Simulation summary

crystal & functional & valence offset (film less substrate) [eV] & conduction offset (film less substrate) [eV] \\
\hline
Fm-3m SrCl2(111)/P63/mmc WS2(0001) interface & r²SCAN+rVV10 with HSE06 band edges & -2.72 & 2.43 \\
R-3m CaCN2(11-20)/R-3m SrCN2(01-12) interface & r²SCAN+rVV10 with HSE06 band edges & 0.167 & 0.613 \\
Fm-3m SrF2(111)/P42/nmc HfO2(101) interface & r²SCAN+rVV10 with HSE06 band edges & -2.36 & 0.405 \\
Fm-3m KF(100)/P2/c InTaO4(110) interface & r²SCAN+rVV10 with HSE06 band edges & -0.522 & 2.52 \\